Simulation summary

| formula | space group | system | method | remark | ¹³C hyperfine A-tensor eigenvalue closest to zero [MHz] | ¹³C hyperfine principal value A2 (intermediate in magnitude) [MHz] | ¹³C hyperfine tensor eigenvalue with the largest absolute value [MHz] | part of the ¹³C hyperfine constant a_iso due to core-electron spin polarization [MHz] |
|---|---|---|---|---|---|---|---|---|
| cubic diamond (C) | - | point defect F(C), charge 0, spin 3/2, about C3v symmetry, nucleus: C with 4 C at 1.53 to 1.55 Å, 2.31 Å from the atom with the most spin, mean of 3 alike | HSE | a state with opposed spins is lower; not HSE06's ground state | 15.2 | 15.2 | 20.8 | -1.48 |
| 4H-SiC | - | point defect Vac(Si), 4H polytype, charge -1, spin 3/2, on the hexagonal site of Si, about C3v symmetry, nucleus: C with 3 Si at 1.83 Å, with the most spin, mean of 4 alike | HSE | - | 27.8 | 27.9 | 80.2 | -20.0 |
| diamond cubic Si | Fd-3m | Sb on Si's site next to interstitial C, charge 0, spin 1/2, about Cs symmetry, nucleus: C with 3 Si at 1.77 to 1.80 Å, part of the defect, 1.77 Å from the atom with the most spin | HSE | rough, as it's sensitive to the k-mesh | -0.38 | 0.46 | 5.26 | -0.83 |